Computed values

- bare p(2×2)-reconstructed Si$_{0.5}$Ge$_{0.5}$(100) surface with buckled dimers, recoil ejection of Si from the surface, kick 50° from the outward normal at a random open azimuth to the Si atom, which has 3 Si-Ge bonds to the surface and lies 0.88 Å below the highest atom, 1.22 nm² cell at 0 K: r2SCAN mean length of its Si-Ge bonds to the surface (before the kick) 2.39 Å
- amorphous InGaZnO$_4$ quenched at 270 K/ps, O atom (bonded to 1 In, 2 Ga and 1 Zn; 2.71 Å from the defect) at an O vacancy holding one H (charge +1; as H on metal; the missing O was bonded to 2 In, 1 Ga and 1 Zn; nearest metals In at 2.0 Å, Zn at 2.2 Å, In at 2.8 Å, Ga at 3.3 Å and Ga at 3.5 Å): r2SCAN (remark: such values missed their lab check; a learned potential made the glass; includes a lasting rearrangement of the glass) nuclear quadrupole coupling constant C_Q of ¹⁷O 1.36 MHz, quadrupole asymmetry parameter η 0.05